Calculated properties

## trigonal intermetallic Ir7Ni2 [P-31m, #162]
rVV10 results
calculated VBM–CBM gap: 0.00 eV

## tetragonal intermetallic V3Pd2Pt [P4/mmm, #123]
HSE06 hybrid DFT results
cell volume per atom: 13.8 Å³ per atom

## tetragonal EuLiTeF [P4/nmm, #129]
r2SCAN meta-GGA results
GH: 26.70 GPa
Hill-averaged Young's modulus: 66.36 GPa
elastic stiffness coefficient c11: 86.98 GPa
elastic stiffness coefficient c12: 17.37 GPa
elastic stiffness coefficient c13: 30.06 GPa
elastic stiffness coefficient c33: 60.13 GPa

## tetragonal HgGeBi2 [I-42d, #122], uniaxial strain ∥ [110]: -0.8%
r2SCAN meta-GGA results
density of states N(E) averaged over approximately EF ± 0.2 eV: 0.147 states/eV per atom
energy difference ΔE with respect to the unstrained lattice: 0.312 meV/atom
uniaxial stress (tension positive): -0.321 GPa

## rhombohedral magnesium mercury cadmium telluride (MgHgCd2Te4) [R3m, #160], keeping the MgHgZn2Te4 lattice
DFT (PBEsol) results
effective mass of electrons: 0.06 m0

## triclinic C5H10N10O2 [P-1, #2], at 0.5 GPa
HSE06+D3 results
longest H bond length in the first coordination shell: 1.092 angstrom
ΔV/V: -3.976 %

## WCo5 [Amm2]
PET-OMat-S (machine-learned potential) results
E_form: 0.07 eV/atom

## Ta2VW3 [P4/mmm]
MACE-MPA-0 (machine-learned potential) results
E_form: -0.07 eV/atom

## orthorhombic In2SnGeGa2Se6 [Amm2, #38]
r2SCAN meta-GGA results
E_form: -0.38 eV/atom

## Au2Co2TeO6 [C2/m]
optB86b-vdW+SOC results
magnetic moment: 0.54 μB per atom

## rhombohedral GeHfO3 [R3m, #160]
HSE06 hybrid DFT results
lattice parameter a: 5.753 angstrom
lattice parameter c: 7.286 angstrom
volumetric mass density: 7.136 g/cm³
nearest-neighbor distance averaged over all atoms: 1.978 angstrom

## orthorhombic lead titanium selenide (PbTiSe3) [Amm2, #38]
TASK results
calculated VBM–CBM gap: 0.73 eV

## Cs2WCl4I2 [I4/mmm]
DFT (PBEsol) results
E_form: -1.24 eV/atom

## monoclinic Ni2BC [Cc, #9]
HSE06 hybrid DFT results
density of states N(E) averaged over approximately EF ± 0.4 eV: 0.276 states/eV per atom

## monoclinic intermetallic Ir3Pd5 [C2/c, #15]
r2SCAN meta-GGA results
smallest separation between any palladium atom and another atom: 2.690 angstrom

## Ag2Mo2O7 [P-1], -2% biaxial strain in the (100) plane
r2SCAN+rVV10 results
effective mass of electrons: 2.23 m0

## orthorhombic Pb4SiGe3 [Pmm2, #25]
HSE06 hybrid DFT results
density of states N(E) averaged over approximately EF ± 0.2 eV: 0.364 states/eV per atom

## monoclinic Mg2Zn2CdSe4Te [Cm, #8], ordered, space group R3m, 40% unlike pairs
DFT (PBEsol) results
cell volume per atom: 26.3 Å³ per atom

## tetragonal BaLuCuAlO5 [P4mm, #99], keeping the BaLuCuFeO5 lattice
DFT (PBEsol) results
density of states N(E) averaged over approximately EF ± 0.2 eV: 0.093 states/eV per atom

## Y3Rh2ZnIn3 [P-62m]
r2SCAN meta-GGA results
lattice parameter a: 7.706 angstrom
lattice parameter c: 3.742 angstrom
volumetric mass density: 7.613 g/cm³
nearest-neighbor distance averaged over all atoms: 2.868 angstrom

## tetragonal intermetallic Pd6NiBi [P4/mmm, #123]
DFT-LDA results
density of states N(E) averaged over approximately EF ± 0.2 eV: 1.465 states/eV per atom
spin polarization P close to the Fermi level: -43.52 %
largest single-site spin moment (m_max): 0.686 μ_B

## tetragonal gallium aluminum arsenide (Ga3Al2As5) [I-4m2, #119], +2% equibiaxial strain in (001)
HSE06 hybrid DFT results
remark: doubtful: the k-mesh, or the interpolation on it, may be too coarse
calculated minimum direct band gap: 1.510 eV
measured: Al0.40Ga0.60As (alloy, F-43m): band gap 1.92 eV (film, 296 K, band-edge photoluminescence peak energy, composition by AES)

## BaSr2Ca3O6 [C2]
HSE06 hybrid DFT results
effective mass of electrons: 0.45 m0

## cubic intermetallic TiMo [Fd-3m, #227]
HSE06 hybrid DFT results
Hill-averaged Poisson ratio: 0.398
polycrystalline longitudinal sound velocity: 5.732 km s⁻¹
S-wave velocity of the polycrystalline material: 2.357 km s⁻¹
Debye temperature ΘD from the average sound velocity: 316.8 K